First-principles data

iron boride (FeB) (Cmcm) was studied in GGA-PBEsol, where its modulus of rigidity equals 152 GPa and its Young modulus equals 392 GPa. When FeB (orthorhombic, Pnma) is measured, the Young's modulus is 588.4 GPa.
Co2Ga3 intermetallic (P-3m1) was studied in r²SCAN, where its modulus of rigidity equals 76 GPa and its Young modulus equals 193 GPa.
zinc manganese telluride (ZnMn3Te4) (P-3m1) was studied in r²SCAN+rVV10, where its modulus of rigidity equals 10 GPa and its Young modulus equals 27 GPa.
Se4Br2 (C2) was studied in r²SCAN+rVV10, where its modulus of rigidity equals 8 GPa and its Young modulus equals 19 GPa.